Relaxed structures from a DFT study of the etch step (*NH)2(*O)SiF + HCl(g) → (*NH)(*O)SiClF + *NH2 (HCl breaking the Si-N back bond) on amorphous Si2N2O with 1.7 NH2, 3.4 OH and 3.4 NH per nm²

They can include metastable forms, forms that only their symmetry keeps from distorting, and reference structures, such as a clean host or a free molecule. Many lattices were held, and may come from another functional. Learned potentials proposed many of the starting structures, and made any amorphous part.

A slab (1 Cl, 1 F, 24 H, 38 N, 17 O and 35 Si atoms), relaxed in r2SCAN+rVV10 with the first 43 atoms held:
116
Lattice="10.922 0 0 0.0679 10.7905 0 0 0 25" pbc="T T F"
H 0.708 9.594 6
H 10.115 7.177 6.79
N 0.896 10.101 6.853
H 7.609 5.787 6.981
H 4.85 7.588 7.139
H 3.106 3.447 7.18
H 0.412 4.178 7.151
H 6.426 8.573 7.28
H 3.903 5.499 7.486
H 7.761 3.693 7.649
O 9.733 1.228 7.785
H 4.053 0.94 7.923
N 7.094 8.241 7.956
Si 10.594 10.637 7.956
N 2.712 3.195 8.079
Si 4.576 6.609 8.206
Si 7.427 6.565 8.23
Si 10.137 7.73 8.165
N 9.49 9.339 8.226
N 7.232 0.273 8.261
Si 1.631 9.395 8.302
H 3.095 9.39 8.338
N 7.762 3.069 8.437
Si 1.142 3.917 8.402
H 6.286 0.528 8.525
Si 8.35 1.501 8.583
N 0.922 7.84 8.628
Si 3.59 1.934 8.909
Si 7.85 9.495 8.861
N 6.018 6.035 9.082
N 8.939 6.819 9.06
N 0.775 10.541 9.269
N 3.588 7.161 9.469
O 0.424 2.97 9.571
N 1.164 5.246 9.554
Si 1.85 6.815 9.665
O 4.874 2.335 9.835
O 2.588 1.441 10.069
Si 8.107 3.356 10.133
N 8.503 1.684 10.305
N 9.365 4.446 10.44
Si 9.002 6.091 10.548
Si 0.161 4.258 10.594
Si 1.454 0.444 10.609
N 7.652 9.665 10.611
Si 6.164 5.468 10.729
N 6.688 3.83 10.955
Si 3.833 7.175 11.187
Si 7.773 0.541 11.262
Si 5.563 2.576 11.285
O 10.338 6.597 11.295
N 2.103 7.251 11.347
O 2.448 10.036 11.27
N 7.524 6.307 11.39
O 4.797 5.891 11.498
N 0.422 1.043 11.881
N 6.275 1.127 11.981
N 0.129 9.098 12.046
O 4.392 8.369 12.143
Si 1.799 8.777 12.06
O 4.573 3.387 12.266
N 0.399 4.017 12.332
Si 7.965 9.209 12.314
N 8.803 10.726 12.54
Si 10.421 7.637 12.552
Si 10.474 10.603 12.675
Si 0.803 2.412 12.885
Si 7.996 6.409 13.036
N 8.821 7.911 12.968
N 2.434 2.235 13.307
Si 5.918 0.173 13.436
N 6.632 9.341 13.401
Si 3.655 3.379 13.57
Si 10.724 5.075 13.723
N 0.358 6.743 13.71
N 2.304 8.675 13.711
Si 3.977 8.976 13.656
N 4.31 10.684 13.728
N 8.968 5.162 13.785
O 3.184 4.823 14.116
O 10.891 2.123 14.289
N 6.843 6.464 14.277
O 10.772 10.433 14.28
Si 3.237 1.126 14.378
O 6.608 0.978 14.727
Si 6.445 8.113 14.692
N 4.389 2.418 14.803
Si 1.367 7.685 14.779
O 6.859 3.701 14.923
Si 7.696 5.122 15.041
N 4.777 8.236 14.959
N 0.615 4.551 15.145
Si 0.331 0.836 15.248
Si 6.005 2.384 15.26
Si 2.222 5.036 15.436
H 4.254 7.492 15.419
N 2.038 0.66 15.482
H 0.285 3.718 15.609
H 10.779 9.086 15.613
N 2.36 6.688 15.777
O 0.529 8.471 15.934
O 7.41 8.482 15.963
H 7.676 9.403 16.053
H 2.316 10.755 16.192
O 10.525 0.732 16.655
F 2.778 4.195 16.665
N 8.016 5.413 16.655
H 2.166 6.911 16.75
H 8.321 6.341 16.918
H 9.951 1.399 17.11
N 6.089 2.263 17.07
H 8.391 4.681 17.257
H 5.727 1.378 17.422
H 7.119 2.371 17.457
H 5.539 3.005 17.505
Cl 8.804 2.637 18.123

A slab (1 F, 23 H, 38 N, 17 O and 35 Si atoms), relaxed in r2SCAN+rVV10 with the first 43 atoms held:
114
Lattice="10.922 0 0 0.0679 10.7905 0 0 0 25" pbc="T T F"
H 0.708 9.594 6
H 10.115 7.177 6.79
N 0.896 10.101 6.853
H 7.609 5.787 6.981
H 4.85 7.588 7.139
H 3.106 3.447 7.18
H 0.412 4.178 7.151
H 6.426 8.573 7.28
H 3.903 5.499 7.486
H 7.761 3.693 7.649
O 9.733 1.228 7.785
H 4.053 0.94 7.923
N 7.094 8.241 7.956
Si 10.594 10.637 7.956
N 2.712 3.195 8.079
Si 4.576 6.609 8.206
Si 7.427 6.565 8.23
Si 10.137 7.73 8.165
N 9.49 9.339 8.226
N 7.232 0.273 8.261
Si 1.631 9.395 8.302
H 3.095 9.39 8.338
N 7.762 3.069 8.437
Si 1.142 3.917 8.402
H 6.286 0.528 8.525
Si 8.35 1.501 8.583
N 0.922 7.84 8.628
Si 3.59 1.934 8.909
Si 7.85 9.495 8.861
N 6.018 6.035 9.082
N 8.939 6.819 9.06
N 0.775 10.541 9.269
N 3.588 7.161 9.469
O 0.424 2.97 9.571
N 1.164 5.246 9.554
Si 1.85 6.815 9.665
O 4.874 2.335 9.835
O 2.588 1.441 10.069
Si 8.107 3.356 10.133
N 8.503 1.684 10.305
N 9.365 4.446 10.44
Si 9.002 6.091 10.548
Si 0.161 4.258 10.594
Si 1.459 0.439 10.608
N 7.652 9.662 10.61
Si 6.164 5.466 10.73
N 6.687 3.829 10.954
Si 3.832 7.172 11.186
Si 7.765 0.541 11.259
Si 5.562 2.573 11.292
O 10.338 6.607 11.29
N 2.101 7.252 11.348
O 2.452 10.031 11.264
N 7.524 6.309 11.392
O 4.797 5.891 11.499
N 0.438 1.039 11.89
N 6.266 1.117 11.977
O 4.386 8.368 12.14
Si 1.805 8.779 12.063
N 0.135 9.108 12.076
O 4.577 3.382 12.278
N 0.422 4.021 12.322
Si 7.959 9.207 12.314
N 8.798 10.726 12.536
Si 10.424 7.64 12.552
Si 10.466 10.614 12.683
Si 0.84 2.42 12.869
Si 8.009 6.412 13.035
N 8.826 7.915 12.971
N 2.454 2.238 13.341
Si 5.915 0.17 13.446
N 6.624 9.324 13.396
Si 3.704 3.36 13.613
Si 10.738 5.071 13.709
N 0.363 6.74 13.705
N 2.306 8.675 13.715
Si 3.981 8.97 13.657
N 4.303 10.672 13.742
N 8.982 5.153 13.76
O 3.225 4.809 14.153
O 10.9 2.147 14.261
N 6.871 6.452 14.292
O 10.714 10.47 14.315
Si 3.256 1.126 14.414
O 6.618 0.942 14.725
Si 6.443 8.095 14.69
N 4.418 2.383 14.834
O 6.818 3.676 14.798
Si 1.369 7.68 14.773
Si 7.684 5.046 14.981
N 4.775 8.209 14.95
N 0.623 4.555 15.14
Si 0.341 0.878 15.227
Si 6.049 2.346 15.355
Si 2.234 5.033 15.444
H 4.25 7.464 15.406
N 2.022 0.66 15.508
H 0.346 3.667 15.531
H 10.777 9.09 15.526
N 2.352 6.689 15.781
O 0.508 8.484 15.905
O 7.392 8.482 15.971
H 7.445 9.426 16.151
H 2.287 10.724 16.19
H 9.557 1.071 16.647
N 8.056 5.219 16.617
O 10.517 0.999 16.661
F 2.745 4.204 16.697
H 2.165 6.914 16.754
H 8.523 6.061 16.925
N 6.395 2.27 17.028
H 8.325 4.415 17.164
H 6.061 1.462 17.538
H 6.192 3.102 17.568

A slab (1 Cl, 1 F, 24 H, 38 N, 17 O and 35 Si atoms), relaxed in r2SCAN+rVV10 with the first 43 atoms held:
116
Lattice="10.922 0 0 0.0679 10.7905 0 0 0 25" pbc="T T F"
H 0.708 9.594 6
H 10.115 7.177 6.79
N 0.896 10.101 6.853
H 7.609 5.787 6.981
H 4.85 7.588 7.139
H 3.106 3.447 7.18
H 0.412 4.178 7.151
H 6.426 8.573 7.28
H 3.903 5.499 7.486
H 7.761 3.693 7.649
O 9.733 1.228 7.785
H 4.053 0.94 7.923
N 7.094 8.241 7.956
Si 10.594 10.637 7.956
N 2.712 3.195 8.079
Si 4.576 6.609 8.206
Si 7.427 6.565 8.23
Si 10.137 7.73 8.165
N 9.49 9.339 8.226
N 7.232 0.273 8.261
Si 1.631 9.395 8.302
H 3.095 9.39 8.338
N 7.762 3.069 8.437
Si 1.142 3.917 8.402
H 6.286 0.528 8.525
Si 8.35 1.501 8.583
N 0.922 7.84 8.628
Si 3.59 1.934 8.909
Si 7.85 9.495 8.861
N 6.018 6.035 9.082
N 8.939 6.819 9.06
N 0.775 10.541 9.269
N 3.588 7.161 9.469
O 0.424 2.97 9.571
N 1.164 5.246 9.554
Si 1.85 6.815 9.665
O 4.874 2.335 9.835
O 2.588 1.441 10.069
Si 8.107 3.356 10.133
N 8.503 1.684 10.305
N 9.365 4.446 10.44
Si 9.002 6.091 10.548
Si 0.161 4.258 10.594
Si 1.452 0.445 10.609
N 7.655 9.657 10.615
Si 6.161 5.467 10.727
N 6.687 3.829 10.955
Si 3.834 7.182 11.187
Si 7.774 0.535 11.257
Si 5.566 2.569 11.286
O 10.339 6.602 11.29
N 2.103 7.257 11.347
O 2.447 10.039 11.27
N 7.522 6.306 11.386
O 4.797 5.897 11.499
N 0.426 1.044 11.886
N 6.271 1.114 11.965
O 4.393 8.382 12.135
Si 1.798 8.783 12.062
N 0.127 9.105 12.063
O 4.593 3.384 12.284
N 0.411 4.018 12.328
Si 7.966 9.21 12.33
Si 10.42 7.638 12.55
N 8.803 10.728 12.54
Si 10.473 10.612 12.691
Si 0.817 2.413 12.883
Si 7.991 6.404 13.03
N 8.82 7.904 12.971
N 2.448 2.239 13.311
Si 5.937 0.181 13.444
N 6.644 9.341 13.433
Si 3.666 3.385 13.583
Si 10.736 5.072 13.709
N 0.362 6.741 13.702
N 2.305 8.686 13.711
Si 3.981 8.985 13.653
N 4.327 10.692 13.746
N 8.975 5.151 13.765
O 3.184 4.829 14.121
O 10.903 2.142 14.287
N 6.857 6.45 14.286
O 10.764 10.46 14.301
Si 3.25 1.133 14.389
O 6.641 1.047 14.673
Si 6.439 8.104 14.716
N 4.39 2.435 14.829
Si 1.362 7.693 14.772
N 4.765 8.215 14.94
O 6.836 3.76 15.111
N 0.61 4.565 15.149
Si 7.751 5.131 15.052
Si 0.339 0.865 15.26
Si 6.004 2.391 15.301
Si 2.22 5.047 15.438
H 4.231 7.479 15.399
N 2.045 0.663 15.483
H 0.295 3.714 15.593
H 10.757 9.096 15.586
N 2.351 6.7 15.777
O 0.487 8.46 15.914
O 7.327 8.532 16.017
H 2.323 10.773 16.206
N 8.294 5.516 16.606
H 9.152 6.058 16.634
H 7.606 7.796 16.578
O 10.59 0.833 16.697
F 2.769 4.212 16.673
H 2.166 6.928 16.75
H 9.913 1.432 17.091
N 6.075 2.07 17.086
H 5.888 1.089 17.291
H 8.377 4.745 17.275
H 7.08 2.289 17.5
H 5.402 2.63 17.609
Cl 8.73 2.691 18.142

A slab (1 F, 23 H, 38 N, 17 O and 35 Si atoms), relaxed in r2SCAN+rVV10 with the first 43 atoms held:
114
Lattice="10.922 0 0 0.0679 10.7905 0 0 0 25" pbc="T T F"
H 0.708 9.594 6
H 10.115 7.177 6.79
N 0.896 10.101 6.853
H 7.609 5.787 6.981
H 4.85 7.588 7.139
H 3.106 3.447 7.18
H 0.412 4.178 7.151
H 6.426 8.573 7.28
H 3.903 5.499 7.486
H 7.761 3.693 7.649
O 9.733 1.228 7.785
H 4.053 0.94 7.923
N 7.094 8.241 7.956
Si 10.594 10.637 7.956
N 2.712 3.195 8.079
Si 4.576 6.609 8.206
Si 7.427 6.565 8.23
Si 10.137 7.73 8.165
N 9.49 9.339 8.226
N 7.232 0.273 8.261
Si 1.631 9.395 8.302
H 3.095 9.39 8.338
N 7.762 3.069 8.437
Si 1.142 3.917 8.402
H 6.286 0.528 8.525
Si 8.35 1.501 8.583
N 0.922 7.84 8.628
Si 3.59 1.934 8.909
Si 7.85 9.495 8.861
N 6.018 6.035 9.082
N 8.939 6.819 9.06
N 0.775 10.541 9.269
N 3.588 7.161 9.469
O 0.424 2.97 9.571
N 1.164 5.246 9.554
Si 1.85 6.815 9.665
O 4.874 2.335 9.835
O 2.588 1.441 10.069
Si 8.107 3.356 10.133
N 8.503 1.684 10.305
N 9.365 4.446 10.44
Si 9.002 6.091 10.548
Si 0.161 4.258 10.594
Si 1.459 0.44 10.606
N 7.649 9.659 10.614
Si 6.162 5.466 10.729
N 6.687 3.828 10.956
Si 3.835 7.178 11.187
Si 7.762 0.54 11.256
Si 5.562 2.57 11.293
O 10.339 6.603 11.289
N 2.103 7.255 11.348
O 2.453 10.034 11.266
N 7.523 6.31 11.387
O 4.798 5.894 11.5
N 0.433 1.041 11.883
N 6.263 1.112 11.972
O 4.39 8.376 12.14
Si 1.807 8.781 12.063
N 0.136 9.107 12.067
O 4.582 3.38 12.285
N 0.422 4.018 12.322
Si 7.958 9.214 12.327
Si 10.423 7.641 12.546
N 8.799 10.731 12.534
Si 10.466 10.613 12.674
Si 0.838 2.413 12.866
Si 7.999 6.417 13.029
N 8.826 7.915 12.97
N 2.452 2.23 13.331
N 6.638 9.339 13.432
Si 5.928 0.188 13.465
Si 3.692 3.361 13.611
Si 10.74 5.071 13.698
N 8.981 5.154 13.748
N 0.362 6.739 13.7
N 2.308 8.682 13.715
Si 3.987 8.978 13.661
N 4.313 10.681 13.76
O 3.197 4.81 14.142
O 10.906 2.143 14.263
N 6.87 6.451 14.287
O 10.728 10.463 14.301
Si 3.253 1.13 14.423
O 6.633 1.018 14.696
Si 6.447 8.101 14.714
Si 1.367 7.685 14.767
N 4.389 2.403 14.852
O 6.736 3.749 14.894
N 4.774 8.205 14.948
Si 7.708 5.05 14.975
N 0.6 4.564 15.15
Si 0.337 0.867 15.227
Si 6.013 2.363 15.385
Si 2.22 5.035 15.441
H 4.248 7.458 15.398
N 2.017 0.671 15.517
H 0.34 3.653 15.503
H 10.768 9.092 15.517
N 2.342 6.689 15.779
O 0.487 8.473 15.897
O 7.351 8.519 16.014
H 2.291 10.766 16.227
H 7.726 7.768 16.491
H 9.541 0.866 16.635
N 8.275 5.246 16.565
O 10.499 0.959 16.653
F 2.736 4.209 16.695
H 9.236 5.542 16.687
H 2.167 6.92 16.752
N 6.307 2.202 17.061
H 8.034 4.538 17.247
H 6.302 1.258 17.425
H 5.798 2.806 17.693

A slab (1 Cl, 1 F, 24 H, 38 N, 17 O and 35 Si atoms), relaxed in r2SCAN+rVV10 with the first 43 atoms held:
116
Lattice="10.922 0 0 0.0679 10.7905 0 0 0 25" pbc="T T F"
H 0.708 9.594 6
H 10.115 7.177 6.79
N 0.896 10.101 6.853
H 7.609 5.787 6.981
H 4.85 7.588 7.139
H 3.106 3.447 7.18
H 0.412 4.178 7.151
H 6.426 8.573 7.28
H 3.903 5.499 7.486
H 7.761 3.693 7.649
O 9.733 1.228 7.785
H 4.053 0.94 7.923
N 7.094 8.241 7.956
Si 10.594 10.637 7.956
N 2.712 3.195 8.079
Si 4.576 6.609 8.206
Si 7.427 6.565 8.23
Si 10.137 7.73 8.165
N 9.49 9.339 8.226
N 7.232 0.273 8.261
Si 1.631 9.395 8.302
H 3.095 9.39 8.338
N 7.762 3.069 8.437
Si 1.142 3.917 8.402
H 6.286 0.528 8.525
Si 8.35 1.501 8.583
N 0.922 7.84 8.628
Si 3.59 1.934 8.909
Si 7.85 9.495 8.861
N 6.018 6.035 9.082
N 8.939 6.819 9.06
N 0.775 10.541 9.269
N 3.588 7.161 9.469
O 0.424 2.97 9.571
N 1.164 5.246 9.554
Si 1.85 6.815 9.665
O 4.874 2.335 9.835
O 2.588 1.441 10.069
Si 8.107 3.356 10.133
N 8.503 1.684 10.305
N 9.365 4.446 10.44
Si 9.002 6.091 10.548
Si 0.161 4.258 10.594
Si 1.455 0.444 10.608
N 7.652 9.664 10.611
Si 6.163 5.468 10.729
N 6.687 3.83 10.956
Si 3.833 7.175 11.187
Si 7.774 0.541 11.262
Si 5.563 2.575 11.286
O 10.337 6.595 11.297
N 2.103 7.25 11.347
O 2.448 10.036 11.27
N 7.524 6.307 11.389
O 4.797 5.891 11.498
N 0.423 1.044 11.879
N 6.274 1.126 11.98
N 0.128 9.096 12.038
O 4.391 8.369 12.144
Si 1.799 8.777 12.058
O 4.574 3.383 12.271
N 0.398 4.016 12.333
Si 7.965 9.21 12.314
N 8.804 10.726 12.539
Si 10.421 7.638 12.551
Si 10.476 10.601 12.669
Si 0.801 2.411 12.887
Si 7.995 6.41 13.036
N 8.821 7.912 12.969
N 2.432 2.235 13.314
Si 5.916 0.175 13.436
N 6.631 9.343 13.4
Si 3.655 3.377 13.574
Si 10.723 5.075 13.724
N 0.358 6.744 13.71
N 2.302 8.677 13.71
Si 3.975 8.978 13.657
N 4.308 10.686 13.731
N 8.966 5.165 13.788
O 3.184 4.823 14.116
O 10.887 2.118 14.289
N 6.841 6.467 14.275
O 10.782 10.424 14.27
Si 3.235 1.126 14.386
O 6.609 0.981 14.723
Si 6.443 8.116 14.691
N 4.387 2.419 14.811
Si 1.366 7.687 14.779
O 6.854 3.705 14.919
Si 7.691 5.126 15.041
N 4.775 8.238 14.959
N 0.616 4.551 15.144
Si 0.325 0.828 15.244
Si 6.006 2.386 15.26
Si 2.223 5.038 15.435
H 4.252 7.494 15.419
N 2.032 0.663 15.491
H 0.281 3.726 15.619
H 10.769 9.075 15.633
N 2.361 6.689 15.775
O 0.531 8.468 15.941
O 7.406 8.49 15.964
H 7.702 9.404 16.027
H 2.311 10.759 16.202
O 10.492 0.703 16.637
F 2.778 4.199 16.666
N 8.004 5.423 16.655
H 2.165 6.912 16.748
H 8.296 6.356 16.915
H 9.962 1.392 17.112
N 6.111 2.262 17.071
H 8.389 4.698 17.26
H 5.765 1.37 17.424
H 7.141 2.38 17.447
H 5.557 2.995 17.517
Cl 8.834 2.661 18.115

A slab (1 F, 23 H, 38 N, 17 O and 35 Si atoms), relaxed in r2SCAN+rVV10 with the first 43 atoms held:
114
Lattice="10.922 0 0 0.0679 10.7905 0 0 0 25" pbc="T T F"
H 0.708 9.594 6
H 10.115 7.177 6.79
N 0.896 10.101 6.853
H 7.609 5.787 6.981
H 4.85 7.588 7.139
H 3.106 3.447 7.18
H 0.412 4.178 7.151
H 6.426 8.573 7.28
H 3.903 5.499 7.486
H 7.761 3.693 7.649
O 9.733 1.228 7.785
H 4.053 0.94 7.923
N 7.094 8.241 7.956
Si 10.594 10.637 7.956
N 2.712 3.195 8.079
Si 4.576 6.609 8.206
Si 7.427 6.565 8.23
Si 10.137 7.73 8.165
N 9.49 9.339 8.226
N 7.232 0.273 8.261
Si 1.631 9.395 8.302
H 3.095 9.39 8.338
N 7.762 3.069 8.437
Si 1.142 3.917 8.402
H 6.286 0.528 8.525
Si 8.35 1.501 8.583
N 0.922 7.84 8.628
Si 3.59 1.934 8.909
Si 7.85 9.495 8.861
N 6.018 6.035 9.082
N 8.939 6.819 9.06
N 0.775 10.541 9.269
N 3.588 7.161 9.469
O 0.424 2.97 9.571
N 1.164 5.246 9.554
Si 1.85 6.815 9.665
O 4.874 2.335 9.835
O 2.588 1.441 10.069
Si 8.107 3.356 10.133
N 8.503 1.684 10.305
N 9.365 4.446 10.44
Si 9.002 6.091 10.548
Si 0.161 4.258 10.594
Si 1.459 0.439 10.608
N 7.652 9.661 10.609
Si 6.164 5.466 10.73
N 6.687 3.829 10.954
Si 3.832 7.172 11.186
Si 7.765 0.541 11.259
Si 5.562 2.572 11.291
O 10.338 6.607 11.29
N 2.101 7.252 11.348
O 2.452 10.03 11.264
N 7.524 6.309 11.392
O 4.797 5.891 11.499
N 0.438 1.039 11.891
N 6.266 1.117 11.976
O 4.386 8.368 12.14
Si 1.806 8.779 12.063
N 0.136 9.108 12.076
O 4.579 3.382 12.279
N 0.423 4.021 12.322
Si 7.96 9.207 12.314
N 8.798 10.726 12.535
Si 10.424 7.64 12.552
Si 10.466 10.614 12.683
Si 0.84 2.42 12.869
Si 8.009 6.411 13.035
N 8.826 7.915 12.971
N 2.454 2.238 13.341
Si 5.915 0.169 13.446
N 6.623 9.323 13.395
Si 3.705 3.36 13.614
Si 10.739 5.071 13.709
N 0.363 6.739 13.705
N 2.306 8.675 13.715
Si 3.981 8.97 13.657
N 4.303 10.672 13.742
N 8.983 5.152 13.759
O 3.226 4.809 14.154
O 10.902 2.147 14.261
N 6.873 6.452 14.293
O 10.714 10.47 14.316
Si 3.257 1.126 14.414
O 6.618 0.942 14.723
Si 6.444 8.095 14.69
N 4.418 2.383 14.835
O 6.817 3.677 14.799
Si 1.369 7.68 14.772
Si 7.686 5.045 14.981
N 4.776 8.208 14.95
N 0.623 4.555 15.14
Si 0.341 0.879 15.227
Si 6.05 2.345 15.356
Si 2.235 5.033 15.444
H 4.25 7.463 15.406
N 2.022 0.66 15.508
H 0.346 3.669 15.533
H 10.778 9.092 15.524
N 2.352 6.689 15.781
O 0.507 8.484 15.904
O 7.392 8.483 15.972
H 7.437 9.427 16.156
H 2.286 10.723 16.188
H 9.558 1.065 16.649
N 8.063 5.215 16.617
O 10.519 1 16.662
F 2.744 4.205 16.698
H 2.166 6.915 16.754
H 8.54 6.052 16.922
N 6.399 2.266 17.028
H 8.334 4.406 17.158
H 6.069 1.455 17.535
H 6.199 3.096 17.572
